First-principles data

| compound | space group | case | expt. | functional | theoretical lowest direct bandgap [eV] |
|---|---|---|---|---|---|
| WO3 | Pm-3m | +2.4% biaxial strain in the (111) plane | unstrained WO3 (P21/c): smallest direct gap = 3.5 eV (direct optical gap, photoelectrochemical) | DD-PBE0 | 2.362 |
| rock-salt ZnO | - | - | ZnO (wurtzite, P63mc): band gap = 3.2 eV | GW (G0W0 from PBE) | 3.417 |
| tetragonal RbAgTe | No. 129 | - | - | LDA | 0.774 |
| trigonal KPtO₆I | No. 149 | ε_biax = +1.5% in the (11-20) plane, all other strains zero | - | HSE06 | 3.771 |